First-principles data

We ran PBEsol ΔSCF on r²SCAN+rVV10 geometries on a Hf atom (in Br2Hf; bonded to 2 Br, and to 3 O of the surface) of the adsorbed product of the step O-H* + O-HfBr3* → (O)2HfBr2* + HBr (earlier: HfBr4 binds at O-H and loses Br as HBr) on hydroxylated monoclinic HfO2(-111), with 2.3 terminal OH and 2.3 bridging OH per nm² (coverage 0.76 per nm²) (remark: its lab check passed, but had no case like this; its calibration, in a metal, may not carry over; the product may have lower forms; less sure for a transition metal in a compound) and found that its Hf 4f7/2 core-level binding energy (CLBE, from the surface's pre-adsorption vacuum level, aligned to one measured peak) is 20.89 eV.